First-principles data

According to HISS, the (010) surface plane of triclinic InGaB2As4 in P1 (film thickness 3.7 Å) has a computed band gap of 2.20 eV.
According to HSE06@PBE, wurtzite CdSe in P63mc has a computed band gap of 1.39 eV. When CdSe (P63mc) is measured, the band gap is 1.7 eV (hexagonal).
At the hybrid DFT (HSE06) level, tetragonal CuAg2InTiSe4 in P-42m shows a computed band gap of 2.05 eV.
According to hybrid DFT (HSE06), a slab cut parallel to the (001) plane of KNaZnSe2 (film thickness ~8 Å, plane indexed on the ordered lattice, O replacing the outermost Se atoms) has a computed band gap of 2.77 eV.
According to hybrid DFT (HSE06), the (101) surface plane of tetragonal Cu2O in P4_32_12 (film thickness 3.5 Å) (remark: doubtful: the cells may differ in a second way, such as a distortion that only some of them made, so their differences needn't come from the stated change) has a computed band gap of 0.00 eV. Experimentally, Cu2O (phase not stated) has a band gap of 2.0 eV (direct, p-type, approximate value).
According to vdW-DF, the (010) surface plane of orthorhombic Pd3Ag2Sn in Cmmm (film thickness 18.4 Å) has a computed band gap of 0.00 eV.
At the DFT-LDA level, the (11-20) surface plane of hexagonal KYO2 in P6_3/mmc (film thickness 5.1 Å) shows a computed band gap of 1.68 eV.
According to PBEsol+SOC, a slab cut parallel to the (001) plane of Ag2Cu3Al (film thickness ~13 Å, plane indexed on the ordered lattice, Co replacing the outermost Ag atoms) has a computed band gap of 0.00 eV.
At the HSE06@PBE level, a two-dimensional (2D) nanosheet of CdCl2-type CdBr2 (3 monolayers) shows a computed band gap of 4.08 eV. As measured, bulk CdBr2 (R-3m) has a band gap of 4.47 eV.
According to hybrid DFT (HSE06), the (100) surface plane of orthorhombic BaSrMgAs2 in Cmc2_1 (film thickness 4.5 Å) has a computed band gap of 1.46 eV.
At the DFT (r2SCAN) level, triclinic Pt8SeS7 in P1 shows a computed band gap of 0.37 eV.
At the sX-LDA level, the (110) surface plane of orthorhombic Ag2TeS in Cmc2_1 (film thickness 4.1 Å) shows a computed band gap of 2.08 eV.
At the hybrid DFT (HSE06) level, hexagonal Pt2Zn4AlSi in P-6m2 shows a computed band gap of 0.00 eV.
According to hybrid DFT (HSE06), a (110) film of Fe5CoNi4 (about 8 Å thick ({310} on the underlying tetragonal axes), with Mn for the outermost Fe) has a computed band gap of 0.00 eV.
At the hybrid DFT (HSE06) level, orthorhombic CaNi2AlGa in F222 shows a computed band gap of 0.00 eV.
According to DFT (PBEsol), Cd3Mg2S4Se in Imm2 has a computed band gap of 0.32 eV.
According to hybrid DFT (HSE06), the (10-11) surface plane of rhombohedral Y4SeS2 in R-3m (film thickness 16.6 Å) has a computed band gap of 0.00 eV.
At the GW (G₀W₀@r2SCAN) level, the (001) surface of CoAsTe in P213 (5.9 Å film) (remark: doubtful) shows a computed band gap of 0.94 eV.
According to r2SCAN+SOC, the (010) surface plane of orthorhombic MgPdGa in Pnma (film thickness 4.2 Å) has a computed band gap of 0.00 eV.
According to N12, the (101) surface of Sc3RhCo2 in P4/mmm (11.8 Å film) has a computed band gap of 0.00 eV.
At the hybrid DFT (HSE06) level, MnHgSe2 in R-3m shows a computed band gap of 0.00 eV.
According to HISS, the (100) surface of Sr2MgSb2 in Cmc21 (7.1 Å film) has a computed band gap of 0.89 eV.
At the hybrid DFT (HSE06) level, the (10-11) surface plane of rhombohedral Pt4Ag in R-3m (film thickness 9.5 Å) shows a computed band gap of 0.00 eV.
At the DFT (PBEsol) level, the (100) surface of CdSbP in C2 (4.4 Å film) shows a computed band gap of 0.86 eV.
At the DFT-LDA level, the (010) surface of Ba2IrPdIn4 in Amm2 (6.8 Å film) shows a computed band gap of 0.00 eV.
According to r2SCAN+SOC, the (010) surface plane of orthorhombic RhPtGe2 in Pmn2_1 (film thickness 16.6 Å) has a computed band gap of 0.00 eV.
According to HSEsol, the (010) surface plane of monoclinic GaAl2AsSb2 in Cm (film thickness 6.4 Å) has a computed band gap of 0.61 eV.
According to hybrid DFT (HSE06), a slab cut parallel to the (001) plane of NiBiSe (thickness of about 9 Å, with substitution of the outermost Bi by In) has a computed band gap of 0.00 eV.
According to HSE03+SOC, the (100) surface plane of orthorhombic Ca2CdBi2 in Cmc2_1 (film thickness 7.1 Å) has a computed band gap of 0.16 eV.
At the DFT-LDA level, the (100) surface plane of tetragonal NbVB in I4/mmm (film thickness 9.9 Å) shows a computed band gap of 0.00 eV.
At the r2SCAN+SOC level, the (101) surface plane of tetragonal Sr5Au4Ge in P4/mmm (film thickness 11.0 Å) shows a computed band gap of 0.00 eV.
At the hybrid DFT (HSE06) level, tetragonal Cs3ReO4 in I-42m shows a computed band gap of 3.15 eV.